According to DD-PBE0 on HSE06 geometries, Mg on Hf's site next to W on Hf's site in monoclinic HfO2 (P21/c) (charge -2, spin 1, about C1 symmetry, nucleus: Hf with 7 O at 2.06 to 2.25 Å, 3.41 Å from the atom with the most spin) (remark: hardly checked against measurements for such a metal; the isotropic part lacks core polarization) has a Hf-177 isotropic HFCC of 8.13 MHz and a ¹⁷⁷Hf anisotropic hyperfine parameter b (A∥ = a + 2b) of -0.24 MHz.